First-principles data

We ran PBEsol on Ga2Ag4Mg2OF13 (Pm) (middle dopant–dopant configuration) and found that its net magnetic moment of the simulation cell (spin only) is 2 μ_B, its largest local magnetic moment (spin contribution) is 0.393 μ_B and its pair interaction energy E_int (negative values indicate attraction) is -0.046 eV.